At the OFR2 level, θ-Al2Cu shows a D(E) averaged from about 0.4 eV below to about 0.4 eV above EF of 0.337 states/eV per atom.

At the HSE06 level, La3Bi2Te (space group Immm) shows a D(E) averaged from about 0.2 eV below to about 0.2 eV above EF of 0.301 states/eV per atom.

According to r2SCAN+SOC, a neutral Cu vacancy in Ag3Cu (space group P4/nmm) (32-atom cell) has a D(E) averaged from about 0.4 eV below to about 0.4 eV above EF of 0.276 states/eV per atom.

At the PBEsol level, ordered In0.8Ga0.2P0.8Sb0.2 (space group Imm2) (remark: without LO-TO splitting) shows a highest Γ-point phonon frequency of 325 cm-1.